Simulation summary

A freestanding sheet of AsP₅ in #8 (1 layer) was studied in r2SCAN+rVV10, where its calculated band gap equals 1.10 eV.
Within HSE06 hybrid DFT, In₂GaAs₂Sb in #164 (remark: doubtful: it includes the strain energy of another functional's geometry) is found to have a formation energy of -0.03 eV/atom.
Within rVV10, Bi substituting for Mo in W2MoTe6 in P-6m2 (1 in 4) (remark: doubtful: the moment doesn't fit the electron count, so bands are partly filled on this k-mesh) is found to have a net spin moment of the cell of 1.262 μB and a largest spin moment on one atom of 0.251 μB.
A (001) slab of CdTe in #62 (15.3 Å film) was studied in DFT (PBEsol), where its ionization energy equals 5.24 eV. Experimentally, CdTe (F-43m) has an ionisation energy of 5.72 eV.
Sc₅SbSe₄ in #71 was studied in HSE06 hybrid DFT (remark: doubtful: it includes the strain energy of another functional's geometry), where its formation energy equals -1.61 eV/atom.
ZrHf₃TaCo in #44 was studied in r2SCAN meta-GGA (remark: doubtful), where its energy of mixing from ZrHf4Co and ZrTa4Co in the P4/mmm structure equals -40.70 meV/atom.
Within BEEF-vdW, Co₄GaAl₃ in #47 is found to have a density of states within about 0.4 eV of the Fermi level of 0.520 states/eV per atom.
Within DFT-LDA, a (101̄0) slab of NiAs-type CoS (14.3 Å film) is found to have a work function of 5.45 eV. As measured, CoS (P63/mmc) has a work function of 4.21 eV (powder, UPS).
Within r2SCAN+D3(BJ), Zr substituting for Nb (site 2 of 2) in PtTiNb2S8 in P3m1 (1 in 8) is found to have a density of states within about 0.4 eV of the Fermi level of 0.341 states/eV per atom.
Within r2SCAN+rVV10, Zn_Cu (8-fold site) in Sr₅Cu₃ in #69 (1 in 12) is found to have a density of states within about 0.4 eV of the Fermi level of 0.683 states/eV per atom.
Within HSE06 hybrid DFT, a (110) slab of Ta₃Nb₂W₅ in #10 (9.5 Å film) is found to have a calculated band gap of 0.00 eV.
Within r2SCAN meta-GGA, CsRbIn₂As₂O in #8 is found to have a mean distance from Cs to its 2 nearest neighbours of 3.309 Å and a mean distance from Rb to its 2 nearest neighbours of 3.048 Å.
Within HSE06 hybrid DFT, neutral V_S (next to 2 Ta and 1 W) in a sheet of TaWS₂Se₂ (36-atom cell, from the pure elements) (remark: doubtful: it includes the strain energy of another functional's geometry) is found to have a formation energy of 2.79 eV.
Within SCAN+rVV10, L12-ordered CoPt₃ (remark: doubtful: the run may have ended in a false, metastable or unconverged electronic or spin state) is found to have a density of states within about 0.2 eV of the Fermi level of 1.375 states/eV per atom, a mean Fermi velocity of 3.241 10⁵ m/s, a spin polarisation near the Fermi level of -51.87 % and a largest spin moment on one atom of 2.282 μB. Experimentally, CoPt3 (Pm-3m) has an ordered moment of 1.64 μB (Cu3Au type, for Co, atomically ordered).
AuInSb in F-43m was studied in DFT (PBEsol) (remark: without LO-TO splitting), where its highest zone-center phonon frequency equals 106 cm-1.
Within vdW-DF-cx, the (100) surface of KPbF2Br in Cmcm (8.9 Å film) (remark: doubtful: it includes the strain energy of another functional's geometry) is found to have a surface energy of 0.50 J/m2.
Neutral V_Se (site 1 of 3) in NbW₃S₂Se₆ in #44 (24-atom cell) was studied in r2SCAN+D3(BJ), where its density of states within about 0.4 eV of the Fermi level equals 0.184 states/eV per atom.
HgAl₃GaSb₄Te in #6 was studied in r2SCAN meta-GGA, where its hole mass (harmonic mean over directions) equals 0.155 m_e and its energy of mixing from HgGa4Sb4Te and HgAl4Sb4Te in the R3m structure equals -0.357 meV/atom.
Within r2SCAN meta-GGA, Ni₄Cu₂Ag in #38 is found to have a formation energy of 0.13 eV/atom.
Au_Ir in Ca₄Ir in #221 (1 in 8) was studied in DFT (PBEsol), where its substitution energy equals -1.07 eV.
Within DFT (PBEsol), Ca₂Mg₂Ag₅Au₃In₄ in #8 is found to have a volume of 19.6 Å³/atom.
Co substituting for Sn (6-fold site) in Sn3O4 in P21/c (1 in 12) was studied in r2SCAN meta-GGA (remark: doubtful: the moment doesn't fit the electron count, so bands are partly filled on this k-mesh), where its net spin moment of the cell equals 4.035 μB and its largest spin moment on one atom equals 3.046 μB.
Within HSE06 hybrid DFT, the (110) surface of RuPt in P4/nmm (3.8 Å film) is found to have a work function of 5.35 eV.
Within MS-PBEl, neutral Mg_Th in cubic Laves phase Mg₂Th (24-atom cell, Mg-rich) (remark: doubtful: it includes the strain energy of another functional's geometry) is found to have a formation energy of 0.22 eV.
MgZnVO₄ in #74 was studied in MACE-MPA-0 (machine-learned potential), where its elastic Debye temperature equals 541.6 K.
Y₂Sc₃GaN₆ in #12 was studied in vdW-DF-cx (remark: doubtful: it includes the strain energy of another functional's geometry), where its formation energy equals -1.88 eV/atom.
Within MACE-MPA-0 (machine-learned potential), SrCaHgP₂ in #36 is found to have a bulk modulus of 50 GPa.
ScNiAl₅ in #123 was studied in HSE06 hybrid DFT, where its calculated band gap equals 0.00 eV.
Within HSE06 hybrid DFT, the (110) surface of TiNiSb in F-43m (6.2 Å film) is found to have a calculated band gap of 0.00 eV.
Within MACE-MPA-0 (machine-learned potential), LaSbO₄ in #88 is found to have a formation energy of -2.50 eV/atom.
A (101̄1) slab of Ag₄Sn₂Se₅ in #166 (3.6 Å film) was studied in SCAN+rVV10, where its density of states within about 0.2 eV of the Fermi level equals 0.595 states/eV per atom.
A (100) slab of In₃Ga₂P₅ in #5 (13.5 Å film) was studied in DFT (PBEsol), where its electron affinity equals 3.56 eV.